DFT-r2SCAN predicts that a defect pair of a Cl-on-C substitution and the F interstitial in 4H-SiC [No. 186] (4H polytype, 0 charge state, C site with 4 Si neighbors at 1.88–1.90 Å) (remark: such values missed their lab check; the frozen core may make Si's shifts 10 to 20% too large) has an initial-state Si 2p core-level shift (CLS, binding-energy scale) from pristine bulk for one atom in the shell 3.1 Å from the defect center, higher in value of the shell's 2 site classes of 0.77 eV.
DFT-r2SCAN predicts that a defect pair of a substitutional Ga dopant and a substitutional Sb dopant in diamond cubic Si (defect charge of 0) (remark: such values missed their lab check; one k-point can split like atoms by about 0.3 eV; the frozen core may make Si's shifts 10 to 20% too large) has an initial-state Si 2p BE shift vs. the perfect crystal (avg. of 3 atoms, 3.0 Å from defect center) of -0.36 eV, an initial-state Si 2p BE shift vs. the perfect crystal (avg. of 3 atoms, 3.2 Å from defect center) of 0.28 eV, an initial-state Si 2p BE shift vs. the perfect crystal (avg. of 5 atoms, 4.0 Å from defect center) of -0.05 eV and an initial-state Si 2p BE shift vs. the perfect crystal (avg. of 3 atoms, 4.8 Å from defect center) of -0.11 eV.
DFT-r2SCAN gives C on N's site next to interstitial O in β-Si3N4 [P63/m] (charge -1, on the N site with 3 Si at 1.73 to 1.74 Å) (remark: such values missed their lab check; the frozen core may make Si's shifts 10 to 20% too large) an initial-state ΔEB(Si 2p) w.r.t. perfect crystal (avg. of 2 atoms at r = 2.1 Å from defect center, lower-valued of 2 site types at this r) of -1.09 eV, an initial-state Si 2p core-level shift (CLS, binding-energy scale) from pristine bulk for one atom in the shell 2.1 Å from the defect center, higher in value of the shell's 2 site classes of -0.76 eV, a defect-induced change in the 2p binding energy of one silicon atom 2.2 Å from the center of the defect (initial-state model, relative to the perfect crystal) of -0.51 eV and a defect-induced change in the 2p binding energy of one silicon atom 3.9 Å from the center of the defect (initial-state model, relative to the perfect crystal) of -0.66 eV.
DFT-r2SCAN gives a defect pair of a F-on-O substitution and a Zr-on-Si substitution in quartz (SiO₂) [No. 154] (defect charge of -1) (remark: such values missed their lab check) a defect-induced change in the 2p binding energy of one silicon atom 2.3 Å from the center of the defect (initial-state model, relative to the perfect crystal) of -2.17 eV, an initial-state O 1s BE shift vs. the perfect crystal (avg. of 2 atoms, 2.4 Å from defect center) of -1.50 eV, a defect-induced change in the 1s binding energy of one oxygen atom 2.9 Å from the center of the defect (initial-state model, relative to the perfect crystal) of -1.80 eV, a defect-induced change in the 1s binding energy of one oxygen atom 3.1 Å from the center of the defect (initial-state model, relative to the perfect crystal) of -1.23 eV, a defect-induced change in the 1s binding energy of one oxygen atom 3.2 Å from the center of the defect (initial-state model, relative to the perfect crystal) of -0.92 eV and a defect-induced change in the 1s binding energy of one oxygen atom 3.3 Å from the center of the defect (initial-state model, relative to the perfect crystal) of -0.67 eV.
DFT-r2SCAN gives a vacant Ge site in zinc-blende Si₀.₅Ge₀.₅ [No. 216] (atomically ordered alloy, defect with charge q = 0) (remark: such values missed their lab check; metastable, as the same atoms form a lower defect; one k-point can split like atoms by about 0.3 eV; the frozen core may make Si's shifts 10 to 20% too large) a defect-induced change in the 2p binding energy of one silicon atom 2.0 Å from the center of the defect (initial-state model, relative to the perfect crystal) of 0.44 eV, an initial-state Si 2p BE shift vs. the perfect crystal (avg. of 3 atoms, 2.1 Å from defect center) of 0.20 eV and a defect-induced change in the 2p binding energy of one silicon atom 4.7 Å from the center of the defect (initial-state model, relative to the perfect crystal) of -0.17 eV.